{"formula": "Al3IrLa2", "sg": "R-3m", "xc": "r2SCAN", "absorptive part of the interband relative permittivity at 0.5 eV": 81, "absorptive part of the interband relative permittivity at 0.75 eV": 64, "absorptive part of the interband relative permittivity at 1 eV": 54, "absorptive part of the interband relative permittivity at 1.25 eV": 42, "absorptive part of the interband relative permittivity at 1.5 eV": 34, "absorptive part of the interband relative permittivity at 2 eV": 22}